Calculated properties

formula & symmetry & case & method & result \\
\hline
Sr2RuC18H18Br4Cl2 & P-1 & - & HSE06 & calculated VBM–CBM gap 2.41 eV \\
BaPd5 & P6/mmm & (30-31) surface & r²SCAN & surface energy per unit area 1.25 J/m2 \\
Y$_2$HPO$_2$ & Cmcm & - & r2SCAN+D4 & enthalpy of formation -2.56 eV per atom \\
ordered Sn$_{0.5}$Ge$_{0.5}$Te & R3m & temperature: 300, bands: hse06, carriers: holes, doping: 19 & phonons at Γ and the response to a field (r2SCAN+rVV10) & static dielectric constant used in AMSET 157.8; effective POP energy 17 meV \\